SrCaHfTiO6 (F-43m) by PBEsol -> calculated smallest direct gap 2.413 eV
SnSi2Ge3 (#44), -3% [010] uniaxial strain, lateral dimensions fixed by PBEsol (remark: doubtful: the gap is so narrow that the bands may be crossed or inverted) -> calculated smallest direct gap 0.449 eV
beta-SnS (Cmcm) by rev-vdW-DF2 -> calculated smallest direct gap 0.723 eV [observed: SnS (α, orthorhombic): smallest direct gap = 1.3 eV]
LaLuSi2O7 (C2) by HSE06@PBE -> calculated smallest direct gap 6.721 eV
GeSi9 (#160) by r2SCAN+rVV10 -> calculated smallest direct gap 1.737 eV
Hg3Zn5S8 (P3m1) by AM05 -> calculated smallest direct gap 0.683 eV
GeSiO4 (Cmmm), +2% uniaxial strain along [100], other dimensions held by PBEsol -> calculated smallest direct gap 2.840 eV
hexagonal rubidium antimonide, uniaxially strained by -4.5% along [1-100] by PBE (remark: doubtful: the gap is so narrow that the bands may be crossed or inverted) -> calculated smallest direct gap 0.189 eV [observed: Rb3Sb (cubic, Li3Bi type, Fm-3m): band gap = 1.0 eV (p-type)]
SbPbBiO6 (P312) by PBEsol0 -> calculated smallest direct gap 3.023 eV
spinel MgRh2O4 (#227) by HSE06@PBE -> calculated smallest direct gap 2.989 eV
SrZrO3 (SZO) (#99) by HSE06 -> calculated smallest direct gap 5.327 eV
LaSi2TaO8 (#82) by LAK -> calculated smallest direct gap 3.709 eV
In8P3As5 (#38), Amm2 ordering, 54% unlike pairs by HSE06 -> calculated smallest direct gap 0.723 eV
TiS2 (titanium(IV) sulfide) (#164), lattice fixed to that of ZrS2 by PBE+D3(BJ) -> calculated smallest direct gap 0.226 eV
SiC (Cm) by PBE -> calculated smallest direct gap 0.850 eV [observed: SiC (3C, F-43m): smallest direct gap = 5.8 eV (X5v-X1c critical point transition, assigned with band calculation, reflectivity)]
CdSbScS4 (#82) by mBJ -> calculated smallest direct gap 1.681 eV